| formula | symmetry | method | heat of formation [eV/atom] |
|---|---|---|---|
| Na2AgSn | F-43m | PET-OMAD-S (machine-learned potential) | -0.14 |
| Mg6CuAg | I4/mmm | PET-OMat-S (machine-learned potential) | -0.07 |
| Si3P4 | Fd-3m | PET-MAD-S 1.6 (machine-learned potential) | -0.01 |
| Li2MgGeSe2S2 | C2 | WC | -0.97 |
| CsLiS | R-3m | HSE06 | -1.08 |
| HfTiGe2O8 | Cm | SevenNet-0+D3(BJ) (machine-learned potential) | -2.49 |
| GaAl3As3Sb | P3m1 | HSE06 | -0.46 |
| CaAgAs | F-43m | HSE06 | -0.66 |